DFT results

Ge(OH)$_3$-OGe(OH)$_3$ + H2C2O4 Ge-O bond-cleavage step in water, on a cluster model of GeO$_2$, 3 additional explicit water molecules, 1 M etchant, associative mechanism | ωB97M-V/SMD//B3LYP-D4 (remark: this method missed its lab check; the vibrations don't confirm a saddle) | ΔE$_{el}$ of the sixth saddle point vs. separated reactants, Ge-O breaks: -52.6 kJ/mol